Compound & Symmetry & System & Method & Remark & Surface energy γ [J m-2] \\
\hline
AgSi2As3(010) surface & No. 36 & - & r2SCAN meta-GGA & - & 0.50 \\
Ag2Ba3Si2Te8(101) surface & No. 122 & - & r2SCAN+rVV10 & - & 0.52 \\
Cs7Cu7O16(110) surface & No. 63 & - & r2SCAN+U & - & 0.17 \\
CdAg4Ba(131) surface & No. 65 & - & DFT (PBEsol) & - & 0.73 \\
W4UC4(130) surface & No. 87 & - & r2SCAN meta-GGA & - & 2.30 \\
Cs4GaAlBi4 & Pnma & (011) surface & r2SCAN meta-GGA & - & 0.16 \\
RhTe3 & P21/c & (001) surface & r2SCAN+rVV10 & - & 0.67 \\
Rb2Si4O9(111) surface & No. 2 & - & r2SCAN meta-GGA & - & 0.52 \\
Ir3Os3SrBa2B6(103) surface & No. 22 & - & r2SCAN meta-GGA & - & 1.44 \\
GaAgGeSe4(114) surface & No. 82 & - & r2SCAN+rVV10 & - & 0.64 \\
MgH2 & Cmce & (001) surface & r2SCAN meta-GGA & - & 0.03 \\
Ta4Cu2O11(100) surface & No. 5 & - & r2SCAN+U & - & 1.16 \\
GeB4Se4 & I-4 & (110) surface & r2SCAN+rVV10 & - & 0.81 \\
PtHg & P4/mmm & (100) surface & DFT (PBEsol) & - & 1.06 \\
Au7Li(331) surface & No. 225 & - & r2SCAN meta-GGA & - & 0.98 \\
RuTiGe(20-21) surface & No. 189 & - & r2SCAN meta-GGA & - & 1.80 \\
HgBaGeSe4(010) surface & No. 40 & - & r2SCAN+rVV10 & - & 0.53 \\
CuHf(101) surface & No. 129 & - & r2SCAN+D4 & - & 2.30 \\
KMg2SbP & P4/nmm & (101) surface & r2SCAN+rVV10 & - & 0.43 \\
SnAl2ZnN4(110) surface & No. 111 & - & r2SCAN meta-GGA & - & 2.09 \\
AlLiGe6(001) surface & No. 2 & - & r2SCAN+rVV10 & may be polar & 1.19 \\
W2HfO8(001) surface & No. 12 & - & r2SCAN meta-GGA & - & 0.23 \\
Sn4Tl3CsS6(210) surface & No. 2 & - & r2SCAN+rVV10 & - & 0.33 \\
ZrIrIn & P-62m & (20-21) surface & r2SCAN meta-GGA & - & 1.65 \\